DFT results

| formula | symmetry | method | n$_{max}$ − n$_{min}$ | index of refraction (n) | experimental value |
|---|---|---|---|---|---|
| LiInP$_2$O$_7$ | P2$_1$ | HSE06, of the electrons alone, at long wavelengths | 0.014 | 1.582 | - |
| ScO2 | C2/m | r²SCAN, of the electrons alone, at long wavelengths | 0.192 | 2.115 | - |
| Ba2ErNbO6 | Fm-3m | r²SCAN0, of the electrons alone, at long wavelengths | 0.000 | 2.005 | - |
| BaTi$_2$O$_5$ | C2 | HSE06, of the electrons alone, at long wavelengths | 0.046 | 2.115 | - |
| orthorhombic NaTaO$_3$ | Pnma | HSE06, of the electrons alone, at long wavelengths | 0.010 | 2.091 | - |
| monoclinic Cu2GeS3 | Cc | r²SCAN, of the electrons alone, at long wavelengths | 0.253 | 3.394 | - |
| wollastonite (CaSiO$_3$) | P-1 | r²SCANh, of the electrons alone, at long wavelengths | 0.015 | 1.625 | size of the birefringence 0.014 (wollastonite, single crystal, at 589 nm), refractive index 1.61 (wollastonite, average index) |
| HfSiO4 | I41/amd | HSE06, of the electrons alone, at long wavelengths | 0.056 | 1.880 | - |
| Li$_7$SbO$_6$ | R3 | r²SCANh, of the electrons alone, at long wavelengths | 0.024 | 1.703 | - |
| cubic pyrochlore Ca$_2$Nb$_2$O$_7$ | - | HSE06, of the electrons alone, at long wavelengths | 0.000 | 2.152 | Ca2Nb2O7 (P21): refractive index 2.17 (single crystal, greatest principal value) |
| Sr$_2$OTe | P4/nmm | HSEsol, of the electrons alone, at long wavelengths | 0.084 | 2.086 | - |
| Al$_3$BN$_4$ | Cm | r²SCAN, of the electrons alone, at long wavelengths | 0.034 | 2.113 | - |
| RbLuZnSe3 | Cmcm | r²SCANh, of the electrons alone, at long wavelengths | 0.324 | 2.191 | - |
| GeV$_3$O$_9$ | Cc | HSE06, on the structure from r²SCAN+U, of the electrons alone, at long wavelengths | 0.073 | 2.035 | - |
| α-LaB$_3$O$_6$ | - | r²SCANh, of the electrons alone, at long wavelengths | 0.097 | 1.750 | refractive index 1.798 (monoclinic, single crystal, at 589 nm, greatest principal value) |
| alumotantite (AlTaO$_4$) | - | HSE06, of the electrons alone, at long wavelengths | 0.091 | 2.060 | - |
| CaGeO$_3$ garnet | - | r²SCANh, of the electrons alone, at long wavelengths | 0.001 | 1.813 | - |
| thortveitite-type Ca$_2$As$_2$O$_7$ | - | PBE0, of the electrons alone, at long wavelengths | 0.034 | 1.657 | - |
| Cu$_2$Al$_2$SeS$_3$ | C2 | r²SCANh, of the electrons alone, at long wavelengths | 0.027 | 2.405 | - |
| WSiO$_5$ | C2/c | HSE06, of the electrons alone, at long wavelengths | 0.327 | 1.996 | - |
| SbSiTe3 | #148 | r²SCAN, of the electrons alone, at long wavelengths | 1.075 | 3.956 | - |
| BaHo$_2$NiO$_5$ | Immm | HSE06, on the structure from r²SCAN+U, of the electrons alone, at long wavelengths | 0.034 | 2.030 | - |